Computed values

| compound | symmetry | case | theory | result | observed |
|---|---|---|---|---|---|
| FeRh5Ga4 | P4/mmm, No. 123 | - | r2SCAN meta-GGA | root-mean-square Fermi speed ⟨v_F²⟩^(1/2) 4.47 10⁵ m/s; a-axis plasma frequency 4.01 eV; ω_p,b 4.01 eV; ħω_p,c 1.88 eV | - |
| SrLa4Pt4 | Pnma, No. 62 | - | r2SCAN meta-GGA | formation energy per atom -1.1 eV per atom | - |
| cubic Y2O3 | Ia-3, No. 206 | - | HSE06 hybrid DFT | theoretical band gap 5.7 eV | band gap 5.6 eV (cubic) |
| TlTi3N2 | P63/mmc, No. 194 | - | r2SCAN meta-GGA | formation energy per atom -1.3 eV per atom | - |
| LiZrPd6 (101) | P4/mmm, No. 123 | - | RPA, on RPBE's structures | RPA adsorption energy of H -0.67 eV; E_ads^RPA(CO) -1.55 eV; atomic hydrogen adsorption energy minus CO adsorption energy within the random-phase approximation (RPA) 0.88 eV | - |
| Sc2Ir3Al (111) | Cmmm, No. 65 | - | r2SCAN meta-GGA | surface energy per unit area 2.3 J/m2 | - |
| Mg2CdSeS2 | Cmc21, No. 36 | - | r2SCAN+U, scaled to measurement | r²SCAN+U emission energy E_em of Mn²⁺ 2.36 eV | - |
| CaHg3 | P63/mmc | - | r2SCAN meta-GGA | bulk modulus K 44 GPa | - |
| half-Heusler YNiBi | F-43m | (210) surface, no spin | r2SCAN meta-GGA | surface energy per unit area 1.3 J/m2 | - |
| Nb3N | Pnma | (210) surface | DFT-LDA | vacuum work function 4.4 eV | - |
| NaNbN2 | R-3m, No. 166 | - | r2SCAN meta-GGA | V/N 12 Å^3/atom | - |
| HgAs2O6 (10-12) | P-31m, No. 162 | - | r2SCAN+rVV10 | electron affinity at the semilocal level 6.20 eV; depth of the valence band maximum below the vacuum level in semilocal DFT 7.71 eV | - |